First-principles data

Q: What does r2SCAN shifted to the HSE06 gap give for NaV2O6H [C2/c]?
A: The long-wavelength limit of the optical refractive index n∞ is 1.91, the high-frequency relative permittivity is 3.64, the n at 589 nm is 1.97, the optical birefringence (λ → ∞) is 0.101, the optical anisotropy Δn (589 nm) is 0.101 and the Abbe no. is 20.